compound & symmetry & method & remark & result \\
\hline
WNi6Al & #123 & r²SCAN & - & elastic constant (C11) 326 GPa; elastic constant (C12) 185 GPa; elastic constant (C13) 187 GPa; elastic constant (C33) 314 GPa; elastic constant (C44) 137 GPa; elastic constant (C66) 140 GPa \\
Ta5NbC4 & C2/m & r²SCAN & - & elastic constant (C44) 171 GPa; elastic constant (C55) 120 GPa; elastic constant (C66) 137 GPa; elastic constant (C15) 7.4 GPa; elastic constant (C25) -6.6 GPa; elastic constant (C35) 11.3 GPa \\
MgGa2Te2Se2 & #5 & r2SCAN+rVV10 & - & elastic constant (C11) 73.9 GPa; elastic constant (C12) 31.0 GPa; elastic constant (C13) 14.1 GPa; elastic constant (C22) 49.1 GPa; elastic constant (C23) 30.4 GPa; elastic constant (C33) 55.4 GPa \\
Pd3Zn3Al & #166 & r²SCAN & - & elastic constant (C11) 223 GPa; elastic constant (C12) 107 GPa; elastic constant (C13) 83.9 GPa; elastic constant (C33) 231 GPa; elastic constant (C44) 33.5 GPa; elastic constant (C14) 29.6 GPa \\
Rb2NiAuO4 & Cm & r2SCAN+U & - & elastic constant (C46) 0.0 GPa \\
Sc3Pd4Al & I4/mmm & r²SCAN & - & elastic constant (C11) 184 GPa; elastic constant (C12) 92.9 GPa; elastic constant (C13) 111 GPa; elastic constant (C33) 169 GPa; elastic constant (C44) 39.4 GPa; elastic constant (C66) 26.6 GPa \\
Bi4As3Se & #6 & r2SCAN+rVV10 & - & elastic constant (C11) 61.3 GPa; elastic constant (C12) 23.1 GPa; elastic constant (C13) 39.5 GPa; elastic constant (C22) 87.4 GPa; elastic constant (C23) 41.2 GPa; elastic constant (C33) 78.3 GPa \\
Ag2ZnSnTe3S & Cm & r2SCAN+rVV10 & - & elastic constant (C44) 18.1 GPa; elastic constant (C55) 22.0 GPa; elastic constant (C66) 7.9 GPa; elastic constant (C15) 0.0 GPa; elastic constant (C25) -0.1 GPa; elastic constant (C35) 0.1 GPa \\
C8H10ClNO3 & #2 & r2SCAN+rVV10 & - & elastic constant (C24) -17.9 GPa; elastic constant (C25) -2.9 GPa; elastic constant (C26) 10.6 GPa; elastic constant (C34) -21.6 GPa; elastic constant (C35) -0.4 GPa; elastic constant (C36) 6.0 GPa \\
BaLa2CoS5 & I4/mcm & r²SCAN & - & elastic constant (C11) 103 GPa; elastic constant (C12) 44.7 GPa; elastic constant (C13) 39.9 GPa; elastic constant (C33) 110 GPa; elastic constant (C44) 36.6 GPa; elastic constant (C66) 39.3 GPa \\
C14H13NO6Zn & #2 & r2SCAN+rVV10 & - & elastic constant (C11) 37.5 GPa; elastic constant (C12) 25.8 GPa; elastic constant (C13) 39.1 GPa; elastic constant (C22) 58.1 GPa; elastic constant (C23) 35.4 GPa; elastic constant (C33) 72.6 GPa \\
C10H9AgF3N3O3S & #2 & r2SCAN+rVV10 & - & elastic constant (C24) 2.2 GPa; elastic constant (C25) -3.9 GPa; elastic constant (C26) -8.1 GPa; elastic constant (C34) 0.2 GPa; elastic constant (C35) -3.4 GPa; elastic constant (C36) 1.3 GPa \\
Bi3GaO6 & #14 & r²SCAN & - & elastic constant (C11) 207 GPa; elastic constant (C12) 107 GPa; elastic constant (C13) 104 GPa; elastic constant (C22) 218 GPa; elastic constant (C23) 101 GPa; elastic constant (C33) 210 GPa \\
Ti4ZnC2Bi & #187 & r²SCAN & - & elastic constant (C11) 263 GPa; elastic constant (C12) 92.3 GPa; elastic constant (C13) 58.8 GPa; elastic constant (C33) 202 GPa; elastic constant (C44) 61.6 GPa \\
Ca2Pd4InGe3 & #115 & r²SCAN & - & elastic constant (C11) 123 GPa; elastic constant (C12) 62.9 GPa; elastic constant (C13) 92.6 GPa; elastic constant (C33) 139 GPa; elastic constant (C44) 31.3 GPa; elastic constant (C66) 25.7 GPa \\
La6Au2CO & #14 & r²SCAN & - & elastic constant (C44) 30.4 GPa; elastic constant (C55) 19.9 GPa; elastic constant (C66) 25.9 GPa; elastic constant (C15) -1.1 GPa; elastic constant (C25) 2.4 GPa; elastic constant (C35) -0.7 GPa \\
Ba2Cu5Si4 & #12 & r²SCAN & elastically unstable & elastic constant (C46) 1.7 GPa \\
MnAl2Se3S & #1 & r²SCAN & - & elastic constant (C45) 0.0 GPa; elastic constant (C46) 0.1 GPa; elastic constant (C56) 0.6 GPa \\
LaCuPO & #129 & r²SCAN & - & elastic constant (C11) 194 GPa; elastic constant (C12) 48.0 GPa; elastic constant (C13) 65.0 GPa; elastic constant (C33) 107 GPa; elastic constant (C44) 48.7 GPa; elastic constant (C66) 52.1 GPa \\
ZnGa4Al15 & P4/mmm & r²SCAN & - & elastic constant (C11) 119 GPa; elastic constant (C12) 60.9 GPa; elastic constant (C13) 68.5 GPa; elastic constant (C33) 119 GPa; elastic constant (C44) 29.1 GPa; elastic constant (C66) 29.9 GPa \\
MgNiP2O7 & C2 & r2SCAN+U & - & elastic constant (C46) 1.7 GPa \\
Li2O & P42/mnm & r²SCAN & - & elastic constant (C11) 79.0 GPa; elastic constant (C12) 75.3 GPa; elastic constant (C13) 38.3 GPa; elastic constant (C33) 196 GPa; elastic constant (C44) 60.3 GPa; elastic constant (C66) 76.6 GPa \\
Y2CoCu & #38 & r²SCAN & - & elastic constant (C44) 25.7 GPa; elastic constant (C55) 28.0 GPa; elastic constant (C66) 33.9 GPa \\
ZnIn2Te4 & #82 & r2SCAN+rVV10 & - & elastic constant (C11) 46.3 GPa; elastic constant (C12) 25.5 GPa; elastic constant (C13) 23.9 GPa; elastic constant (C33) 45.5 GPa; elastic constant (C44) 23.7 GPa; elastic constant (C66) 26.5 GPa \\
MgPdAs & #129 & r²SCAN & - & elastic constant (C11) 120 GPa; elastic constant (C12) 57.8 GPa; elastic constant (C13) 77.7 GPa; elastic constant (C33) 166 GPa; elastic constant (C44) 28.4 GPa; elastic constant (C66) 29.0 GPa \\
Pd3Ga2 & #139 & r²SCAN & - & elastic constant (C11) 181 GPa; elastic constant (C12) 168 GPa; elastic constant (C13) 133 GPa; elastic constant (C33) 222 GPa; elastic constant (C44) 59.2 GPa; elastic constant (C66) 73.5 GPa \\
Mn(SCN)2 & #12 & r2SCAN+rVV10 & - & elastic constant (C46) 1.5 GPa \\
Sc3CoGa5 & P-62m & r²SCAN & - & elastic constant (C11) 185 GPa; elastic constant (C12) 55.5 GPa; elastic constant (C13) 68.5 GPa; elastic constant (C33) 184 GPa; elastic constant (C44) 91.4 GPa \\
InTeS & #14 & r2SCAN+rVV10 & - & elastic constant (C11) 73.9 GPa; elastic constant (C12) 24.4 GPa; elastic constant (C13) 32.5 GPa; elastic constant (C22) 43.2 GPa; elastic constant (C23) 29.9 GPa; elastic constant (C33) 58.1 GPa \\
C11H15N3O5 & #2 & r2SCAN+rVV10 & - & elastic constant (C24) 0.5 GPa; elastic constant (C25) -0.1 GPa; elastic constant (C26) -1.5 GPa; elastic constant (C34) -10.7 GPa; elastic constant (C35) -2.9 GPa; elastic constant (C36) 1.3 GPa \\
CuSiO3 & #51 & r2SCAN+rVV10 & - & elastic constant (C11) 51.7 GPa; elastic constant (C12) 22.2 GPa; elastic constant (C13) 44.2 GPa; elastic constant (C22) 376 GPa; elastic constant (C23) 31.3 GPa; elastic constant (C33) 55.9 GPa \\
Y3Ru2Au & P4/mmm & r²SCAN & - & elastic constant (C11) 189 GPa; elastic constant (C12) 51.0 GPa; elastic constant (C13) 87.6 GPa; elastic constant (C33) 140 GPa; elastic constant (C44) 39.4 GPa; elastic constant (C66) 37.6 GPa \\